First-principles data

Si(100)-(2×1), with one H on each dimer atom, O atom (in NO; bonded to N) of reacted NO (inserted into a surface Si-Si bond), coverage 0.85 per nm² / r²SCAN ΔSCF on r²SCAN+rVV10 geometries (remark: not checked against measurements; other products may be lower; about the mean of a spin-split line) / initial-state part of BE(O 1s) − BE(1s of O bonded to 2 H in H₂O gas) 0.50 eV
nitrided 4H-SiC/SiO₂ stack with (0001) and (000-1) interfaces, O atom (bonded to 2 Si at 1.65 Å with an angle of 134°; 1.5 Å from the defect's centre; 0.9 Å into the amorphous SiO2 from the interface at the Si face (0001) of 4H-SiC) at an O vacancy with added H (charge 0; spin moment 1 μB; 1.6 Å into the amorphous SiO2 from the interface at the Si face (0001) of 4H-SiC) in a stack / PBEsol ΔSCF on HSE06 geometries (remark: atoms' shifts narrowly missed their lab check; one small model of the interface; a lower structure may be missing) / initial-state term of the O 1s XPS chemical shift, measured from the mean peak position within the amorphous SiO₂ layer of the model without the defect 0.13 eV / core-hole relaxation contribution to the O 1s chemical shift vs. the defect-free a-SiO₂ interior average -0.87 eV
clean (001)-oriented monoclinic HfO₂ surface, surface O atom (bonded to 2 Hf, and to Cl of the adsorbate; 0.1 Å above the adsorbate-free surface's top heavy atom) beside reacted Cl2 (split into Cl (on Hf) and Cl (on O)), adsorbed at a surface density of 0.95 × 10¹⁴ per cm² / r²SCAN ΔSCF on r²SCAN+rVV10 geometries (remark: its lab check passed, but had no case like this; the surface is metastable, as it has a lower form; other products may be lower) / O 1s core-level shift excluding final-state screening, relative to the same line of the substrate 1.79 eV
HfO2 on Si(001), O atom (bonded to 2 Hf at 1.90 to 2.03 Å with an angle of 127°; 4.1 Å from the defect's centre; 2.4 Å into the amorphous HfO2 from the interface) at an O vacancy (charge +1; spin moment 1 μB; 3.2 Å into the amorphous HfO2 from the interface) in a stack / PBEsol ΔSCF on HSE06 geometries (remark: atoms' shifts narrowly missed their lab check; one small model of the interface; not converged with the cell's size) / initial-state O 1s binding energy shift relative to the same atom in the defect-free structure 0.63 eV